| Compound | Symmetry | System | Functional | Remark | Result |
|---|---|---|---|---|---|
| HfZrAuAg | P4mm | - | DFT-PBEsol | - | theoretical band gap 0.00 eV |
| Mo6GaSi | Pm-3 | In substituting for Si, 1 in 4 | DFT-HSE06 | - | density of states within about 0.4 eV of the Fermi level 0.392 states/eV per atom |
| Zr4PtCu | P4/mmm | Au substituting for Pt, 1 in 4 | rVV10 | - | density of states within about 0.4 eV of the Fermi level 0.739 states/eV per atom |
| SrCuBi | R3m | - | DFT-PBEsol | - | bulk modulus 42 GPa |
| Ba3NiSb2O9 | P-3m1 | neutral barium vacancy defect (Vac_Ba) (site 1 of 2), 30-atom simulation cell | DFT-r2SCAN | - | net spin moment of the cell 5.988 μB; largest spin moment on one atom 1.887 μB |
| Co8Pd | I4/mmm | neutral palladium-on-cobalt antisite defect (Pd_Co) (next to 11 Co and 1 Pd), 27-atom supercell, Pd-rich conditions | DFT-PBEsol | - | formation energy 0.35 eV |
| Cs2BiCl5 | I4mm | - | DD-r2SCANH | - | theoretical widest gap near the Fermi level 6.038 eV; theoretical gap between filled and empty levels 6.038 eV |
| IrGaAl4 | Fddd | iron substituting for iridium (Fe_Ir), 1/4 substitution | PBEsol+DMFT | - | largest lasting moment of a d shell in the paramagnet 0.521 μB; largest instantaneous moment of a d shell 1.678 μB |
| TaW4N5 | Cm | neutral tantalum-on-tungsten antisite defect (Ta_W) (site 1 of 2), 30-atom simulation cell | HISS+SOC | - | density of states within about 0.4 eV of the Fermi level 0.366 states/eV per atom |
| GeSi5C5Sn | P3 | arsenic substituting for carbon (As_C) (site 2 of 3), 1/30 substitution | vdW-DF3-opt1 | doubtful: it includes the strain energy of another functional's geometry | substitution energy 2.43 eV |
| SrCa2PbTe4 | P2/m | iodine substituting for tellurium (I_Te) (next to 3 Ca, 1 Pb and 2 Sr), 1/16 substitution | BEEF-vdW | - | theoretical widest gap near the Fermi level 2.132 eV; theoretical gap between filled and empty levels 0.000 eV |
| TiRu3RhAl3 | P4mm | (1 1 0) surface, 4.2 Å thin film | DFT-r2SCAN | - | mean distance to the nearest neighbour 2.527 Å; distance between the film's outermost nuclei 2.180 Å; shortest distance between two atoms 2.500 Å |
| RhPdAgIn | F-43m | - | DFT-PBEsol | - | bulk modulus 167 GPa |
| RuCo4Ni | Amm2 | (0 1 0) surface, 3.8 Å thin film | MACE-MPA-0 (machine-learned potential) | - | surface energy 2.52 J/m2 |
| SrCuAs | P-6m2 | - | PET-OMat-S (machine-learned potential) | - | lowest optical phonon at the zone centre (negative if imaginary) 109.9 cm⁻¹ |
| Ba3SrPt2O9 | P-3m1 | calcium substituting for barium (Ca_Ba) (9-fold site), 1/6 substitution | DFT-PBEsol | - | substitution energy 0.90 eV |